First-principles data

Q: What does HISS give for orthorhombic Li₃CdTi₄Al₄Ga₄ (Fmm2)?
A: The theoretical energy gap is 0.00 eV.

Q: What does LDA give for trigonal PtNiCuAl₃ (P3m1)?
A: The near-Fermi-level density of states (DOS, window half-width ≈ 0.4 eV) is 0.272 states/eV per atom.

Q: What does PBEsol give for a neutral Fe monovacancy (13-fold site) in hexagonal Fe₆Ge₂P (P6̄2m) (calculated in a cell of 27 atoms)?
A: The near-Fermi-level density of states (DOS, window half-width ≈ 0.4 eV) is 0.761 states/eV per atom, the degree of spin polarisation around EF is -65.41 %, the total spin moment per cell is 31.74 μB and the highest spin magnetic moment among all atomic sites is 2.397 μB.

Q: What does LDA give for a neutral Sb-on-Ga antisite defect (site 1 of 6) in monoclinic Ga₆P₄AsSb (Pm) (pure-element reservoirs, 24-atom supercell) (remark: doubtful)?
A: The E_f is 2.39 eV.

Task: estimate the r²SCAN+rVV10 result for the (010) facet of monoclinic ordered Cd₀.₇₅Zn₀.₂₅Se₀.₇₅Te₀.₂₅ (Cm) (t_film = 6.4 Å) (remark: doubtful: it includes the strain energy of another functional's geometry).
Answer: surface energy σ 0.41 J/m²

Task: estimate the TM result for Co substituting for Pt in tetragonal SrPt₂GaAl (I4̄m2) (substitution level 1/10).
Answer: near-Fermi-level density of states (DOS, window half-width ≈ 0.4 eV) 0.512 states/eV per atom

Q: What does r2SCAN give for a neutral Ag-on-Cu antisite defect (site 1 of 2) in tetragonal AgCu₂I₄ (I4̄) (calculated in a cell of 35 atoms)?
A: The near-Fermi-level density of states (DOS, window half-width ≈ 0.4 eV) is 0.749 states/eV per atom.

Q: What does PBEsol give for the (010) surface of SrSnS2 (Cm) (8.8 Å film)?
A: The surface energy σ is 0.33 J/m².

Task: estimate the vdW-DF2 result for the (010) facet of monoclinic CaAu₃Sn₃ (P2₁/m) (t_film = 7.0 Å).
Answer: E_vac − EF 4.35 eV

Q: What does HISS give for tetragonal Sc₄Ru₃Pd (P4/mmm)?
A: The near-Fermi-level density of states (DOS, window half-width ≈ 0.4 eV) is 0.386 states/eV per atom.

Q: What does HSE06 give for trigonal In₆N₅As (P3m1)?
A: The theoretical ε(lowest unoccupied) − ε(highest occupied) is 0.000 eV.

Q: What does r²SCAN+rVV10 give for rhombohedral SrMnF₆ (R3̄m)?
A: The E_form is -3.39 eV atom⁻¹.